DFT results

As measured, SrTe (Fm-3m) has a bulk modulus of 40 GPa.
Task: estimate the r²SCAN result for rocksalt SrTe (Fm-3m).
Answer: incompressibility 35 GPa

Q: What does r²SCAN give for hexagonal BaNi2Cu2Au2ZnSn2 (P-6m2)?
A: The D_calc is 9.84 g/cm3, the formation energy with respect to competing phases is 268 meV per atom, the E_coh per atom is 3.51 eV per atom and the N(EF) is 0.45 per eV per atom.

Task: estimate the r²SCAN result for orthorhombic CsCuFe2Se4 (Ccc2).
Answer: shear modulus G 11 GPa and Young's modulus 27 GPa

Task: estimate the r²SCAN+rVV10 result for ZnSi2Bi2 (R-3m).
Answer: V/N 25.3 Å3/atom

Q: What does r²SCAN+rVV10 give for monoclinic Sc2GeS5 (P21/c)?
A: The magnetization M is 0.00 μ_B/atom.

Q: What does r²SCAN+rVV10 give for triclinic CuCdNb4Br4F24(010) surface (P-1)?
A: The E_surf is 0.15 J m⁻².

Q: What does HSE give for orthorhombic AlO(OH) (Pca21)?
A: The calculated smallest direct gap is 8.00 eV.

Q: What does r²SCAN give for trigonal NaZr2TiSe6 (P-31m)?
A: The V/N is 26.9 Å3/atom.